First-principles data

Task: estimate the DFT-PBEsol result for neutral F in an interstitial position (F_i) in HfSiC2 [R3m, #160] (28-atom cell, chemical potentials of the pure elements) (remark: doubtful).
Answer: formation energy E_f -1.30 eV

Task: estimate the WC result for YBiAlGaO6 [R3] (remark: doubtful: it includes the strain energy of another functional's geometry).
Answer: formation enthalpy -2.51 eV per atom

Q: What does DFT-PBEsol give for RbKS3 [Cmc21, #36]?
A: The bulk modulus K is 18 GPa.

Task: estimate the rigid-ion Morse (force field) result for Li4ZrTiO6 [C2, #5].
Answer: max. Γ phonon freq. (computed cell) 841.7 cm^-1 and formation energy referenced to the C2/c phases of Li2ZrO3 and Li2TiO3 -0.996 meV per atom

Q: What does optB88-vdW give for InGaPAs [Cm] (remark: doubtful: it includes the strain energy of another functional's geometry)?
A: The formation enthalpy is -0.24 eV per atom.

Task: estimate the DFT-PBE result for vanadium replacing Ti in HfZrTiN3 [P3m1, #156] (substitution level 1/4).
Answer: electronic DOS in a window of about ±0.4 eV centered on the Fermi energy 0.375 states/eV per atom

Q: What does DFT-PBEsol give for Y2In2AlGa3O12 [R3]?
A: The formation enthalpy is -2.37 eV per atom.

Q: What does DFT-PBEsol give for CaZnF4(001) [I41/a, #88] (11.0 Å thick)?
A: The CBM depth below vacuum is 3.29 eV.

Task: estimate the DFT-PBE result for FeCo8Se3S5 [I4mm, #107].
Answer: V/N 14.7 A^3/atom

Task: estimate the DFT-r2SCAN result for the (001) surface of Mg2ZnO3 [Immm] (4.5 Å film).
Answer: ionization energy 4.06 eV

Task: estimate the DFT (LDA) result for a two-dimensional (2D) nanosheet of ZrSnSSe3 [Cm, #8] (layer number N = 1).
Answer: electronic DOS in a window of about ±0.2 eV centered on the Fermi energy 0.192 states/eV per atom

Task: estimate the DFT-PBEsol result for Sb4SeTe5 [Cm].
Answer: shortest interatomic distance 2.788 angstrom